Simulation summary

We ran DFT (r2SCAN) on Ba2Pt3AuZn4 in P-4m2 and found that its calculated band-gap energy is 0.00 eV.
When GdCrS3 in Pnma is calculated with hybrid DFT (HSE06), the calculated band-gap energy is 1.09 eV.
We ran r2SCAN+rVV10 on In2Ta3Te6 in R32 and found that its calculated band-gap energy is 0.00 eV.
When YScAl2 in Fm-3m is calculated with DFT (r2SCAN), the calculated band-gap energy is 0.00 eV.
We ran DFT (r2SCAN) on SmFe4Al8 in I4/mmm (remark: 4f levels left out) and found that its calculated band-gap energy is 0.00 eV.
When CaLaGaGe in Amm2 is calculated with DFT (r2SCAN), the calculated band-gap energy is 0.00 eV.
When CuPSe3 in P42/mnm is calculated with hybrid DFT (HSE06), the calculated band-gap energy is 1.46 eV.
When ordered MgTe0.75S0.25 in Pmm2 is calculated with hybrid DFT (HSE06), the calculated band-gap energy is 2.65 eV.
When Yb2FeC4 in Ibam is calculated with DFT (r2SCAN), the calculated band-gap energy is 0.00 eV.
When Cs3Pu(PO4)2 in C2/m is calculated with hybrid DFT (HSE06), the calculated band-gap energy is 3.79 eV.
When Co(HSeO3)2·2H2O in P21/c is calculated with hybrid DFT (HSE06), the calculated band-gap energy is 4.43 eV.
When Nb5Mo4Co in P4/mmm is calculated with DFT (r2SCAN), the calculated band-gap energy is 0.00 eV.
We ran hybrid DFT (HSE06) on Rb3Ca2RhO6 in C2/m and found that its calculated band-gap energy is 1.65 eV.
We ran hybrid DFT (HSE06) on Na3Mn2SbO6 in C2/m and found that its calculated band-gap energy is 2.73 eV.
When VFe4Ga in C2/m is calculated with hybrid DFT (HSE06), the calculated band-gap energy is 0.00 eV.
When PbTiO3 in Imma is calculated with hybrid DFT (HSE06), the calculated band-gap energy is 2.68 eV.
We ran hybrid DFT (HSE06) on CuSe4S2Br2 in P-1 and found that its calculated band-gap energy is 1.33 eV.
We ran hybrid DFT (HSE06) on BaCa2MoN4 in Pmn21 and found that its calculated band-gap energy is 3.53 eV.
We ran hybrid DFT (HSE06) on Ca3Ce2ZrN6 in C2/m and found that its calculated band-gap energy is 2.21 eV.
We ran hybrid DFT (HSE06) on Cr3Ti4(PO4)6 in P-1 and found that its calculated band-gap energy is 2.72 eV.
We ran hybrid DFT (HSE06) on CaMg2F6 in C2/m and found that its calculated band-gap energy is 9.35 eV.
We ran hybrid DFT (HSE06) on BaSrMgSbP in Cmc21 and found that its calculated band-gap energy is 1.18 eV.
When YMgCu2Si2 in P-3m1 is calculated with DFT (r2SCAN), the calculated band-gap energy is 0.00 eV.
We ran hybrid DFT (HSE06) on Sr3O2(SO4) in Cmc21 and found that its calculated band-gap energy is 3.96 eV.